Computed values

| formula | space group | system | theory | result |
|---|---|---|---|---|
| TiFe4In | F-43m | W substituting for Ti, 1 in 4 | PBEsol+DMFT | largest local d moment surviving at long times in the paramagnet 1.325 μ_B; largest equal-time local magnetic moment of any d shell 2.160 μ_B |
| intermetallic Mg2ZrTi | - | (110) slab, ca. 8 Å thick, outermost magnesium exchanged for zinc | PBEsol+DMFT | largest local d moment surviving at long times in the paramagnet 0.510 μ_B; largest equal-time local magnetic moment of any d shell 1.789 μ_B; mass enhancement factor 1.174 |
| intermetallic Ti4CoAg (110) | P4/mmm | 8.3 Å thick film | PBEsol+DMFT | largest local d moment surviving at long times in the paramagnet 0.907 μ_B; largest equal-time local magnetic moment of any d shell 1.862 μ_B; mass enhancement factor 1.687 |
| Mn3Fe4 | C2/m | - | PBEsol+DMFT | largest local d moment surviving at long times in the paramagnet 1.577 μ_B; largest equal-time local magnetic moment of any d shell 2.495 μ_B |
| HfTiBr6 (hafnium titanium bromide) | P-31m | neutral bromine vacancy, 24-site supercell | PBEsol+DMFT | largest local d moment surviving at long times in the paramagnet 1.549 μ_B; largest equal-time local magnetic moment of any d shell 1.869 μ_B |
| Co2Si3 (cobalt silicide) | P-3m1 | - | PBEsol+DMFT | largest local d moment surviving at long times in the paramagnet 0.072 μ_B; largest equal-time local magnetic moment of any d shell 1.288 μ_B; mass enhancement factor 1.169 |
| intermetallic ZrCoNiSn | F-43m | - | PBEsol+DMFT | largest local d moment surviving at long times in the paramagnet 0.487 μ_B; largest equal-time local magnetic moment of any d shell 1.443 μ_B |
| CrAsSe | P213 | (001) surface, 9.0 Å film | PBEsol+DMFT | largest local d moment surviving at long times in the paramagnet 3.428 μ_B; largest equal-time local magnetic moment of any d shell 3.634 μ_B |
| intermetallic Y2MnPt3Al4 | P-4m2 | neutral aluminum vacancy (site 2 of 3), 30-site supercell | PBEsol+DMFT | largest local d moment surviving at long times in the paramagnet 3.346 μ_B; largest equal-time local magnetic moment of any d shell 3.528 μ_B |
| MgCd7O8 (magnesium cadmium oxide) | P3m1 | cadmium-site copper (site 1 of 3), x_Cu = 7.14% | PBEsol+DMFT | largest local d moment surviving at long times in the paramagnet 0.945 μ_B; largest equal-time local magnetic moment of any d shell 0.978 μ_B |
| gamma-N3Nb4 | I4/mmm | niobium-site cobalt (4-fold site), x_Co = 25% | PBEsol+DMFT | largest local d moment surviving at long times in the paramagnet 0.404 μ_B; largest equal-time local magnetic moment of any d shell 1.621 μ_B |
| RhNiCuZn | F-43m | - | PBEsol+DMFT | largest local d moment surviving at long times in the paramagnet 0.322 μ_B; largest equal-time local magnetic moment of any d shell 1.077 μ_B; mass enhancement factor 1.671 |
| Y2CoAl4Ge2 (yttrium cobalt aluminum germanide) | I4/mmm | (001) facet, 9.7 Å thick film | PBEsol+DMFT | largest local d moment surviving at long times in the paramagnet 0.046 μ_B; largest equal-time local magnetic moment of any d shell 1.312 μ_B; mass enhancement factor 1.038 |
| NbO (niobium oxide) | Pm-3m | - | PBEsol+DMFT | largest local d moment surviving at long times in the paramagnet 0.108 μ_B; largest equal-time local magnetic moment of any d shell 1.578 μ_B |
| inverse Heusler Mn2RuSn | F-43m | Ga substituting for Sn, 1 in 8 | PBEsol+DMFT | largest local d moment surviving at long times in the paramagnet 3.728 μ_B; largest equal-time local magnetic moment of any d shell 3.859 μ_B |
| intermetallic CoPt3Ni4 | P4/mmm | platinum-site iron (site 1 of 2), x_Fe = 16.7% | PBEsol+DMFT | largest local d moment surviving at long times in the paramagnet 2.743 μ_B; largest equal-time local magnetic moment of any d shell 2.920 μ_B |